Computed values

1. Cd1 Cl6 Cs2 Sr1 [Fm-3m], -1.6% biaxial strain parallel to (110): mBEEF volume 32.9 Å³ per atom
2. Ag1 Mg1 Si2 Sr1 [I-4m2]: PBEsol volume 20.4 Å³ per atom